DFT results

formula & space group & system & theory & remark & equilibrium activation energy Q for diffusion via Ir vacancies in the Ir-rich limit, measured from its lowest-energy site [eV] & equilibrium E$_a$ for Ir-vacancy-assisted diffusion from the ground-state site, Si-rich [eV] \\
\hline
IrSi & Pnma, no. 62 & solute Mn atoms, Δμ$_i$ ≤ 0 and vacancy E$_f$ ≥ 0 as the only bounds on the rich limits, no limits from other compounds & DFT-r2SCAN & this method missed its lab check & 4.38 & 2.86 \\